DFT results

We ran r2SCAN+U+rVV10 on In2Zn2Se5 (space group P3m1) and found that its D_calc is 5.55 g/cm3, its energy relative to competing phases is 69 meV/atom and its DOS at E_F is 0.00 per eV per atom.
When Y2Ge3Te6 (space group C2/m) is calculated with r2SCAN+rVV10, the K_0 is 40 GPa.
In the lab, MgSrB2O5 (P21/c) shows a density of 3.499 g/cm³ (calculated from X-ray cell, X-ray diffraction). When MgSrB2O5 (space group P1) is calculated with DFT-r2SCAN, the D_calc is 3.71 g/cm3 and the cohesive energy per atom is 6.23 eV per atom.
When a helium interstitial defect in AlNi9U2 (space group Immm) is calculated with DFT-PBEsol, the E_b of one added He atom is -2.00 eV, the effective volume of one added helium atom is 4.8 Å3 and the difference in total cell magnetic moment (with minus without one interstitial He atom) is 0.00 μ_B.